Calculated properties

* VNbNa2S4 in P-6m2: PBEsol frequency of the lowest Γ-point optical mode (negative values denote imaginary frequencies) 57.75 cm-1
* AlZnCu4 in C2/m: PBEsol frequency of the lowest Γ-point optical mode (negative values denote imaginary frequencies) 123.3 cm-1
* Al4Ba in I4/mmm, (001) biaxial strain, ε = -0.75%: PET-OMAD-S (machine-learned potential) frequency of the lowest Γ-point optical mode (negative values denote imaginary frequencies) 75.01 cm-1
* Pt7Hf in I4/mmm: GFN1-xTB (tight binding) frequency of the lowest Γ-point optical mode (negative values denote imaginary frequencies) 51.19 cm-1
* C14H26PdO6 in P-1: rVV10 frequency of the lowest Γ-point optical mode (negative values denote imaginary frequencies) 40.40 cm-1
* Pb3VN3 in Cmcm: PET-OMat-S (machine-learned potential) frequency of the lowest Γ-point optical mode (negative values denote imaginary frequencies) -124.8 cm-1
* HfY3N4 in Cmmm: PET-OMAD-S (machine-learned potential) frequency of the lowest Γ-point optical mode (negative values denote imaginary frequencies) 118.6 cm-1
* Co2NiCu in P21/m: PBEsol frequency of the lowest Γ-point optical mode (negative values denote imaginary frequencies) 92.84 cm-1